Computed values

crystal & symmetry & system & theory & remark & result \\
\hline
Ba6ZrO8 & No. 225 & (1 1 1) slab, half a layer of Ba termination above O, from the bulk band edges & HSE06 & - & valence band maximum below the vacuum level 2.62 eV \\
Ti0.25Hf0.75 & P63/mmc & random alloy & r²SCAN & - & ΔHf 0.03 eV atom⁻¹ \\
Nb9O21(PO4) & No. 82 & W on the Nb site (W(Nb)), 2a site at (0, 0, 0) & HSE06 & By its imaginary polar vibration the perfect crystal would distort at 0 K, and these numbers are for the undistorted form & (+1/0) charge transition level above the VBM 2.98 eV; donor ionization energy (+1/0) 0.71 eV; acceptor ionization energy (0/−1) 3.51 eV; (0/−1) charge transition level below the CBM 0.18 eV \\
Hf4TiN4 & No. 87 & neutral N monovacancy (V(N)), nitrogen chemical potential at its upper limit & r²SCAN & - & formation energy before geometry optimization 3.94 eV; net moment change -1.3 Bohr magnetons \\